PBEsol run on Sn4Si4C3Ge5 (P1), Bi-on-Ge substitution (site 1 of 5), site fraction 1/10 finished: substitution energy = 1.51 eV
HSE06 run on TiTaNbMo6 (Fmm2), Hf-on-Nb substitution, site fraction 1/4 (remark: doubtful: it includes the strain energy of another functional's geometry) finished: substitution energy = 0.71 eV
PBEsol run on Ba2BiNbO6 (C2/c), Mg-on-Bi substitution, site fraction 1/4 finished: substitution energy = -2.71 eV
r2SCAN-L run on cubic ScN, Mo-on-Sc substitution, site fraction 1/16 finished: substitution energy = 3.35 eV
r2SCAN+D3(BJ) run on 1T-TiTe2, Nb-on-Ti substitution, site fraction 1/9 finished: substitution energy = 1.09 eV
PBEsol run on perovskite YTiO3, Ge-on-O substitution (4-fold site), site fraction 1/24 finished: substitution energy = 7.79 eV
PBEsol run on In2Si2O7 (C2/m), Ti substituting for Si, 1 in 6 finished: substitution energy = -0.27 eV
r2SCAN run on MoP2 (Cmc21), Cr-on-Mo substitution, site fraction 1/12 finished: substitution energy = 0.93 eV
vdW-DF-C09 run on Sr2AgGa3 (Fmmm), Zn substituting for Ga (site 1 of 2), 1 in 18 (remark: doubtful: it includes the strain energy of another functional's geometry) finished: substitution energy = 0.64 eV
SevenNet-l3i5 (machine-learned potential) run on Co2Al3 (I4/mmm), Zn substituting for Co, 1 in 10 (remark: doubtful: it relaxed to a cell whose proportions differ from the given one's by over 8%) finished: substitution energy = 1.81 eV
HSE06 run on Sc4Ru3Pd (P4/mmm), Pt substituting for Pd, 1 in 4 finished: substitution energy = -0.77 eV
r2SCAN run on Y2Ni2O7 (Fd-3m), P-on-O substitution (next to 2 Ni), site fraction 1/28 finished: substitution energy = 0.78 eV
HSE06 run on La6Sn2NO (Fm-3m), F-on-O substitution, site fraction 1/4 (remark: doubtful) finished: substitution energy = 0.80 eV
HSE06 run on Al8PAs6Sb (Pmm2), Se-on-Sb substitution, site fraction 1/4 (remark: doubtful: it includes the strain energy of another functional's geometry) finished: substitution energy = -0.42 eV
PBEsol run on tetragonal PbTiO3 (P4mm), Ru-on-Pb substitution, site fraction 1/8 finished: substitution energy = 3.41 eV
HSE06 run on TiRh3 (P63/mmc), Au substituting for Rh, 1 in 18 (remark: doubtful: it includes the strain energy of another functional's geometry) finished: substitution energy = 0.72 eV
r2SCAN+SOC run on HfCoGe2 (P4/nmm), Sc-on-Hf substitution, site fraction 1/8 finished: substitution energy = -0.26 eV
r2SCAN+D3(BJ) run on MoW2O8 (Amm2), vanadium-on-W substitution (7-fold site), site fraction 1/6 finished: substitution energy = -0.71 eV
r2SCAN run on Ti2Rh2CoCuAl2 (P-4m2), Ir-on-Co substitution, site fraction 1/4 finished: substitution energy = -1.11 eV
r2SCAN run on AlAs, Cu-on-Al substitution, site fraction 1/16 finished: substitution energy = 2.82 eV
BEEF-vdW run on InSb-IV (Cmcm), vanadium-on-In substitution (site 2 of 2), site fraction 1/12 (remark: doubtful: it includes the strain energy of another functional's geometry) finished: substitution energy = 1.02 eV
r2SCAN run on Hf2Ti6C5 (Cm), vanadium-on-Hf substitution (4-fold site), site fraction 1/4 finished: substitution energy = 0.45 eV
optPBE-vdW run on Ca2CoCuN2 (Pmmm), Ni-on-Co substitution, site fraction 1/4 (remark: doubtful: it includes the strain energy of another functional's geometry) finished: substitution energy = -0.21 eV
PBEsol run on Sr3CaF8 (I4/mmm), Bi-on-Ca substitution, site fraction 1/4 finished: substitution energy = 7.59 eV